First-principles data

Within DFT (r2SCAN), NiAl(110)/WC-type TaN(0001) CSL heterointerface (Ta-terminated TaN) with interstitial H (lowest-energy site, one solute atom per 1.51 nm², 13:20 surface unit cell match, twist angle 16.1°, TaN strain 1.5% and -0.6%) (remark: an idealized interface, with no sites tried inside the TaN) is found to have a distance from the H solute to the nearest Ni atom of 1.73 angstrom, a distance from the H solute to the nearest Ta atom of 1.92 angstrom and a Voronoi cell volume of the H solute of 9.2 Å³. Within B3LYP-D4/C-PCM, the first transition state in the aqueous cleavage of the Si-O bond of Si(OH)3-OTi(OH)3 (a cluster model of a silicate of Ti) by OH⁻ (3 further explicit waters, etchant at 1 mol/L, associative path; at this point: Si-O forms and 2 H transfers) is found to have a Si–O distance to the leaving group of 1.670 angstrom, an absolute value of the imaginary frequency of 496 cm-1, a d(Si–O) of the forming bond of 1.797 angstrom and an angle θ between the incipient bond and the bond to the leaving group (LG) of 94 degrees.